Computed values

r2SCAN with semicore states gives an O atom (bonded to 2 In and 2 Zn at 2.02 to 2.32 Å) in amorphous InGaZnO4 of low density (5.53 g/cm³) (defect-free, quenched sample 7) (remark: such values missed their lab check; a learned potential made the glass) a nuclear quadrupole coupling constant C_Q of ¹⁷O of -2.79 MHz.